Computed values

1. zincblende MgSe: r2SCAN density 3.26 g/cm3, cohesive energy 3.59 eV per atom; vs expt.: MgSe (phase not stated): cohesive energy = 662 kJ/mol (heats of formation); MgSe (rock salt, Fm-3m): density = 4.2 g/cm³